Computed values

BaNiO2, (100) film, about 14 Å thick
functional: HISS
theoretical smallest direct gap: 2.118 eV